DFT results

Within DFT-PBEsol, Rb2LuAgI6 [Fm-3m] is found to have a volume of 40.5 A^3/atom.

Fe4Y5Si6 [No. 71] was studied in DFT-PBE, where its volume equals 18.0 A^3/atom.